First-principles data

r2SCAN molecular dynamics run on initially clean asymmetric-dimer Ge(100)-p(2×2) with HCl added to a coverage of 3.1 × 10¹⁴ cm⁻², recoil ejection of Cl from the surface, kick along the outward normal to the Cl atom, which has 1 Cl-Ge bond to the surface and is outermost, 1.28 nm² cell at 0 K, one trajectory after a recoil of 4.051 eV finished: peak pull-back force F_max(Cl) = 2.24 eV/Å, outward z-displacement of Cl at max. force = 0.58 Å, off-normal flight angle at the point of Cl escape = 20 deg, E_kin,∥(Cl) on clearing the surface = 0.06 eV, E_kin of the slab at the instant the ejected Cl clears the surface = 0.13 eV, max atomic displacement (slab atoms, at the time of Cl escape) = 0.38 Å